compound & case & method & remark & result \\
\hline
a-HfO$_2$ with an OH site density of 6.7 sites/nm² & reaction [C4H10N]* + HfCl4 → Cl* + [C4H10N]HfCl3 at a full inhibitor layer of butylamine (bound by BuNH2 + OH* → C4H10N* + H2O; 4.2 per nm²), less one molecule per cell,, 1.19 nm² cell & ωB97M-V//r2SCAN+rVV10 & not checked against measurements; from a constrained structure, not a true saddle; one patch of a glass that a learned potential made; the constraint may raise the top; the products lie above the transition state & E$_{TS}$ relative to the separated reactants -1.19 eV \\
interstitial H in amorphous In-Ga-Zn-O with an In:Ga:Zn atomic ratio of 4:2:3 & mean over samples & r2SCAN + transition-state theory & a learned potential made the glass; the activation energy is too high, to judge by measurements & activation energy for defect diffusion (charge +1, 100–400 °C) 1.40 eV \\
Si(001)-(2×1):H with one Sb atom in the nearest like top-layer position not directly bonded to the reaction site, which is itself not part of the H coverage & reaction SiH2Cl2(g) → SiH2Cl* + Cl* (dissociative adsorption) at the two atoms of one dimer (bare Si and bare Si), no H on Sb, 2.36 nm² cell & r2SCAN+rVV10 & - & d_Si-Si (new bond, final state) 2.33 Å; product-state bond length of the newly formed Cl–Si bond 2.09 Å \\
Mo(110) surface carrying 3.6 adsorbed hydrogen atoms per nm², with no termination before adsorption & 0.84 nm² cell & r2SCAN+rVV10 & this method missed its lab check on level shifts & work function (WF) 4.65 eV; work function change relative to the unmodified surface -0.01 eV \\
a-InGaZnO$_4$ at a low density of 4.75 g/cm³ & O atom (bonded to 2 In and 2 Zn; 3.98 Å from the defect) at interstitial H (charge -1; as H on metal; nearest metals In at 1.9 Å, In at 2.1 Å, In at 2.8 Å, In at 2.8 Å and Zn at 2.9 Å) & r²SCAN & not checked against measurements; a learned potential made the glass; the structure isn't a minimum in HSE06; usually not the lowest form at this charge; without the cell's charged background, about 0.2 eV higher per unit of positive charge; with the core hole its sign may differ & initial-state ΔBE(O 1s) vs. the O mean in the defect-free film -0.24 eV; initial-state chemical shift of the O 1s XPS binding energy from the same atom's defect-free value -0.20 eV \\
the reaction CH3CCHCCH2* → CH3CCHCCH* + H* on Ni/Si-terminated NiSi(111) & - & r2SCAN+rVV10//rev-vdW-DF2 & not checked against measurements & ΔE$_r$ (each adsorbed species calculated separately) -0.39 eV \\
the reaction CH2CH* → CH2* + CH* on Si-terminated PtSi(011) (axes b < a < c) & - & harmonic transition-state theory on RPBE//rev-vdW-DF2 & the surface itself rearranges & log10 of the backward rate constant in site⁻¹ s⁻¹ at 300 °C and unit coverages 6.1 \\
Cl solute at the fcc Ir Σ5 (001) twist grain boundary & one solute atom per 0.74 nm² & r²SCAN & not checked against measurements & solute energy at the fracture surface, left in place after cleavage, relative to substitutional solution in bulk Ir (negative = segregates) -6.23 eV \\